First-principles data

cubic TiAg2In (#216) by GGA-PBEsol => lowest zone-center optical phonon frequency (negative if imaginary) 122.6 cm⁻¹, electron-phonon mass enhancement parameter λ 0.347, mean free path l_e of conduction electrons at 300 K 4.819 nm
rhombohedral calcium hexafluorosilicate (CaSiF6) (#148) by DD-RSH-CAM => calculated bandgap energy 15.33 eV